crystal & symmetry & theory & modulus of rigidity [GPa] & Young's modulus [GPa] & Poisson's ratio σ & density ρ [g/cm³] & K [GPa] & universal anisotropy factor A$_U$ \\
\hline
tetragonal intermetallic PrMgSn & I4/mmm & r²SCAN & 39.0 & 95.1 & 0.22 & 5.63 & 56.3 & 0.67 \\
hexagonal In$_3$AuAgPtY$_3$ & P$\bar{6}$ & r²SCAN & 43.2 & 112 & 0.30 & 9.13 & 91.5 & 1.1 \\
hexagonal Ca$_2$TeS & P6$_3$/mmc & r²SCAN+rVV10 & 34.2 & 83.8 & 0.23 & 3.66 & 50.8 & 0.09 \\
orthorhombic intermetallic RhIr$_5$Al$_6$ & Cmmm & r²SCAN & 121 & 312 & 0.29 & 12.7 & 245 & 0.14 \\
Ag2AuTe5 & C2/m & r²SCAN+rVV10 & 20.7 & 56.0 & 0.35 & 8.23 & 61.6 & 1.9 \\
trigonal lanthanum magnesium palladium silicide LaMgPd$_2$Si$_2$ & P$\bar{3}$m1 & r²SCAN & 49.3 & 128 & 0.30 & 6.37 & 107 & 0.74 \\
hexagonal intermetallic SmPdZn & P$\bar{6}$2m & r²SCAN & 28.2 & 76.8 & 0.36 & 8.83 & 91.7 & 0.18 \\
Nb2Ga3Al3 & P-4m2 & r²SCAN & 107 & 256 & 0.19 & 6.34 & 137 & 0.10 \\